crystal; system; theory; remark; energy change on moving the solute from a substitutional site in bulk MoSi2 to the segregation site [eV]
substitutional W on Si sites at the MoSi2(110)/TiN(111) interface (tetragonal MoSi2, Ti-terminated TiN); substituting for Si 3.4 Å from the interface plane, one solute atom per 0.71 nm², matched at 4:9 surface cells, rotated by 0.1°, TiN strained by 0.9% and 0.6%; DFT-r2SCAN; "not checked against measurements; an idealized interface, with no sites tried inside the TiN"; -0.81